Task: estimate the r2SCAN+rVV10 result for monoclinic P21/c HfO$_{2}$ (001) sandwiched between O-terminated IrO$_{2}$(100) electrodes under short-circuit conditions (8 cation planes thick, clamped to the polar phase's lattice, twofold axis a along the polar phase's long axis, rutile IrO2 strained to fit the film, abrupt single-domain model) (remark: not checked against measurements; the electrode is strained by up to 5.1%; an electrode reconstructed; the reference film became distorted at an interface).
Answer: energy relative to the same capacitor with a polar film 0 meV per formula unit and part of the energy relative to the polar capacitor that comes from the two interfaces and the field 0.39 J/m²

Task: estimate the PBEsol with a finer k-mesh on r2SCAN+rVV10 geometries result for an Ir(110)/m-Hf$_{0.5}$Zr$_{0.5}$O$_{2}$(001) (P21/c)/Ir(110) capacitor under short-circuit boundary conditions (8 cation planes thick, ordered alloy, clamped to the polar phase's lattice, twofold axis a along the polar phase's long axis, fcc Ir strained to fit the film, abrupt single-domain model) (remark: not checked against measurements).
Answer: energy relative to the same capacitor with a polar film -32 meV per formula unit